Simulation summary

Task: estimate the HSE result for TiNbO₄ in I4̄m2, No. 119 (+2% uniaxial strain along [001]).
Answer: net magnetization 0.16 μ_B/atom

Q: What does OFR2 give for NbZrGe₂As₂ in P4mm, No. 99?
A: The E_f is -0.66 eV atom⁻¹.

Task: estimate the GGA-PBEsol result for Sn₃PtS₇Te in R3m, No. 160.
Answer: calculated smallest valence-to-conduction band gap at the same k-point 0.317 eV

Q: What does GGA-PBEsol give for BaCaBiPO₆ in R3, No. 146?
A: The softest optical mode frequency at q = 0 (negative if unstable) is 122.6 1/cm, the mean electronic dielectric constant ε∞ is 5.241, the orientationally averaged refractive index in the long-wavelength limit is 2.289 and the ne − no is -0.100.

Task: estimate the HSE result for Ni₃Ga in Pm3̄m, No. 221.
Answer: net magnetization 0.31 μ_B/atom
When Ni3Ga (Pm-3m) is measured, the saturation moment per atom is 0.122 μB (doped with 1 at.% Fe; printed per Fe atom, magnetization).

Q: What does HSE give for LaAlTe₂ in Pm, No. 6?
A: The atomic volume is 29.2 Å3/atom.

Q: What does GGA-PBEsol give for Ce₂AuZnSi₂ in P6̄m2, No. 187?
A: The atomic volume is 20.7 Å3/atom.

Task: estimate the r²SCAN result for GeSi3 in P-6m2.
Answer: ΘD (elastic) 549.4 K

Q: What does r²SCAN give for rhombohedral double perovskite Ba₂BiTaO₆ (+2% biaxial strain in the (10-10) plane)?
A: The energy difference ΔE with respect to the unstrained lattice is 4.606 meV atom⁻¹ and the direction-averaged in-plane stress σip (positive for tension) is 3.292 GPa.

Task: estimate the HSE result for CdZn4Se2Te3 in R3m (+2% uniaxial strain along [1-100], other dimensions held).
Answer: calculated bandgap energy 1.06 eV

Task: estimate the GGA-PBEsol result for SrMgAu₂ in P4/mmm, No. 123.
Answer: softest optical mode frequency at q = 0 (negative if unstable) 57.67 1/cm

Task: estimate the vdW-DF-C09 result for LiBa2TiO6 in Fm-3m (remark: doubtful: a missing or small moment may come from starting with too little spin, or none).
Answer: net magnetization 0.00 μ_B/atom

Q: What does LDA give for WRu₂Li in Fm3̄m, No. 225?
A: The E_f is -0.03 eV atom⁻¹.

Task: estimate the optB86b-vdW+SOC result for Ag₂CdVTe₄ in I4̄2m, No. 121.
Answer: electronic density of states near the Fermi level (within about 0.2 eV) 0.421 states/eV per atom, largest atomic spin magnetic moment 1.276 μB and highest atom-resolved orbital moment mL in absolute value 0.024 μB

Task: estimate the GGA-PBEsol result for Ta₅V in P4/mmm, No. 123.
Answer: B0 204 GPa

Task: estimate the r²SCAN result for H2CdO2 in Cm.
Answer: static εr 7.5

Q: What does r²SCAN give for Ni3Sn4 in C2/m (+1.2% shear strain between [010] and [100])?
A: The electronic density of states near the Fermi level (within about 0.2 eV) is 0.397 states/eV per atom, the energy difference ΔE with respect to the unstrained lattice is 0.433 meV atom⁻¹ and the τ_shear is 0.634 GPa.

Q: What does RPA@r2SCAN give for W3Te2S4 in P1?
A: The E_f is -0.68 eV atom⁻¹.

Task: estimate the GGA-PBEsol result for beta-tellurium trioxide (+3% uniaxial strain along [0001]).
Answer: energy difference ΔE with respect to the unstrained lattice 6.193 meV atom⁻¹ and tension-positive uniaxial stress 5.830 GPa

Task: estimate the WC result for SrAg₂Se₂ in P3̄m1, No. 164.
Answer: E_f -0.86 eV atom⁻¹

Task: estimate the TPSS result for SrY₂P in R3̄m, No. 166.
Answer: atomic volume 33.4 Å3/atom

Task: estimate the LAK result for CsSnO₆I in P312, No. 149.
Answer: atomic volume 18.4 Å3/atom

Task: estimate the Stillinger-Weber (force field) result for Cd4SeS2Te in Pm.
Answer: transverse sound velocity vt of the polycrystalline aggregate 2.405 km s⁻¹ and ΘD (elastic) 263.1 K

Task: estimate the HSE result for magnesium orthogermanate in Imma, No. 74 (+2% uniaxial strain along [001]).
Answer: softest optical mode frequency at q = 0 (negative if unstable) 158.4 1/cm

Task: estimate the HSE result for CdPbS2 in R3m (remark: without LO-TO splitting).
Answer: highest-frequency Γ mode without LO–TO splitting 285 1/cm

Task: estimate the MACE-MPA-0+D3(BJ) (machine-learned potential) result for Ba₃Y₄O₉ in R3̄, No. 148.
Answer: softest optical mode frequency at q = 0 (negative if unstable) -141.7 1/cm

Task: estimate the PET-OMat-S (machine-learned potential) result for In₂Al₂P₃Sb in Amm2, No. 38.
Answer: softest optical mode frequency at q = 0 (negative if unstable) 46.90 1/cm, orientation-averaged phonon thermal conductivity at room temperature 15.58 W/m·K and average lattice thermal conductivity of the isotopically pure crystal at room temperature 15.67 W/m·K

Task: estimate the GGA-PBEsol result for RuGe₂ in C2/m, No. 12 (+0.5% uniaxial strain along [100]).
Answer: atomic volume 15.4 Å3/atom

Task: estimate the GGA-PBEsol result for CsK₄F₅ in C2/m, No. 12.
Answer: static εr 7.5

Task: estimate the r²SCAN result for LiYTeSe in R3m, No. 160.
Answer: crystal density 4.828 g/cm3, average nearest-neighbour interatomic distance 2.917 Å, length of lattice vector a 4.204 Å, lattice constant c 20.38 Å and mean distance between the tellurium site and the 6 closest atoms 3.023 Å

Task: estimate the HSE12s result for VNi in P21/m.
Answer: calculated bandgap energy 0.00 eV

Q: What does r²SCAN give for cubic zirconium nitride (-3% biaxial strain in the (111) plane)?
A: The product of resistivity and electron mean free path in the ab plane is 6.990 10⁻¹⁶ Ω m², the ρλ figure of merit for c-axis transport is 6.926 10⁻¹⁶ Ω m², the energy difference ΔE with respect to the unstrained lattice is 31.29 meV atom⁻¹ and the direction-averaged in-plane stress σip (positive for tension) is -14.77 GPa.